formula, space group, theory, remark, result
Na2ZnNiO4, P2/c, r²SCAN+U, -, decomposition energy per O2 released 0.92 eV per molecule; relative mass loss Δm/m_0 for the first O2 release step 3.4 %
MnSn3O8, Pmmm, r²SCAN+rVV10, the crystal is unstable, decomposition energy per O2 released 1.88 eV per molecule
Tl2W3O12, C2/c, r²SCAN+U, the crystal is unstable, decomposition energy per O2 released -0.83 eV per molecule
WAs2O7, P2_1, r²SCAN+U, the crystal is unstable, decomposition energy per O2 released 2.45 eV per molecule
Ca3PtO6, R-3, r2SCAN, the crystal is unstable, decomposition energy per O2 released -1.81 eV per molecule